First-principles data

1. monoclinic yttrium cobalt telluride (Y3CoTe) in P2_1/m, (010)-oriented surface, 7.8 Å slab: vdW-DF-cx (remark: doubtful: it includes the strain energy of another functional's geometry) surface energy 1.29 J m-2
2. (110)-oriented orthorhombic USeTe surface in Pnma, 3.7 Å slab: PBEsol+SOC surface energy 0.58 J m-2
3. monoclinic tantalum titanium silicide (TaTi2Si3) in P2/m, (100)-oriented surface, 5.6 Å slab: TM (remark: doubtful: it includes the strain energy of another functional's geometry) surface energy 2.13 J m-2
4. (100)-oriented monoclinic Ag2SbF8 surface in C2/m, 10.0 Å slab: PBEsol+D3(BJ) (remark: doubtful: it includes the strain energy of another functional's geometry) surface energy 0.25 J m-2
5. tetragonal Mg4AlSn intermetallic in P4/mmm, (101)-oriented surface, 7.7 Å slab: MS-B86bl (remark: doubtful: it includes the strain energy of another functional's geometry) surface energy 0.45 J m-2
6. GaBNP in P3m1, (11-20) surface, 4.8 Å film: PET-OMat-S (machine-learned potential) surface energy 1.02 J m-2
7. (10-10)-oriented hexagonal Ti3Nb3GeSi2 surface in P-62m, 17.7 Å slab: rev-vdW-DF2 (remark: doubtful: it includes the strain energy of another functional's geometry) surface energy 2.69 J m-2
8. tetragonal Mg2Ru2Sn intermetallic in P4/mbm, (100)-oriented surface, 9.9 Å slab: rev-vdW-DF2 (remark: doubtful: it includes the strain energy of another functional's geometry) surface energy 1.55 J m-2
9. Rb2CaBr4 in C2/m, (001) surface, 8.1 Å film: LDA (remark: doubtful: it includes the strain energy of another functional's geometry) surface energy 0.18 J m-2
10. tetragonal Sc3RuPt2 intermetallic in P4/mmm, (110)-oriented surface, 7.0 Å slab: HSE06 (remark: doubtful: it includes the strain energy of another functional's geometry) surface energy 1.72 J m-2
11. (11-20)-oriented CaAl2Si2-type BaMg2As2 surface, 6.7 Å slab: r2SCAN surface energy 0.78 J m-2
12. tetragonal cobalt aluminum silicide (Co3Al2Si) in P4/mmm, (110)-oriented surface, 7.9 Å slab: LDA (remark: doubtful: it includes the strain energy of another functional's geometry) surface energy 2.13 J m-2
13. Ba3Pd2Ge4 in C2/m, (110) surface, 7.9 Å film: MACE-MPA-0 (machine-learned potential) surface energy 0.62 J m-2
14. TlCdCrCl6 in P312, (11-20) surface, 6.5 Å film: HSE12 (remark: doubtful: it includes the strain energy of another functional's geometry) surface energy 0.19 J m-2
15. rhombohedral MgSc2Au4In intermetallic in R-3m, (11-20)-oriented surface, 4.7 Å slab: PBEsol surface energy 1.12 J m-2
16. (110)-oriented monoclinic SrAsH surface in P2_1/m, 12.6 Å slab: PBEsol surface energy 0.37 J m-2